At the r2SCAN ΔSCF on r2SCAN+rVV10 geometries level, a surface Al atom (bonded to 5 O, and to Cl of the adsorbate; level with the adsorbate-free surface's top heavy atom) beside reacted SiMe3Cl (split into C3H9Si (on O) and Cl (on Al)) on pristine α-Al2O3(1-102) (areal coverage of 0.82 per square nanometer) (remark: its lab check passed, but had no case like this; other products may be lower) shows a core-level Al 2p3/2 binding-energy shift (relative to the substrate's own line) of -0.06 eV, an initial-state part of the Al 2p3/2 shift (relative to the substrate's own line) of -0.13 eV and a final-state (screening) part of the Al 2p3/2 shift (relative to the substrate's own line) of 0.07 eV.